* monoclinic HfO$_{2}$ (space group P2$_{1}$/c), $\mathrm{B_{i}}$ center, M$_{tot}$ = 1 μ_B at q = -2, M$_{tot}$ = 0 μ_B at q = -3, metastable state at q = -3: HISS (remark: one charge is never the lowest (negative U); such values missed their lab check) vertical defect-to-conduction-band transition energy, initial charge -3 2.13 eV
* Ga1 In1 O4 Zn1 (space group P2/m), $\mathrm{Os_{Ga}}$ center, cation-ordered structure, total magnetic moment 2 μB for q = +1 and 3 μB for q = 0: DD-r2SCAN (remark: a lower electronic state was found; such values missed their lab check) vertical defect-to-conduction-band transition energy, initial charge 0 2.14 eV, vertical optical emission energy, defect to valence band, charge 0 before capture 1.94 eV
* beta-Si$_{3}$N$_{4}$, $\mathrm{Ir_{Si}}$ center, total spin moment of 1 μB in the -4 charge state and 0 μB in the -5 charge state: r2SCAN meta-GGA (remark: an unsure charge correction; such energies were too low in their lab check) vertical defect-to-conduction-band transition energy, initial charge -5 0.93 eV, vertical optical emission energy, defect to valence band, charge -5 before capture 4.05 eV
* monoclinic ZrO2 (space group P21/c), Os on Zr's site, net spin 1 μB at charge -3 and 0 μB at charge -4, in a metastable form at charge -4: HSE06 hybrid DFT (remark: one charge is never the lowest (negative U); it has rearranged away from the named sites; such energies were too low in their lab check) vertical defect-to-conduction-band transition energy, initial charge -4 0.93 eV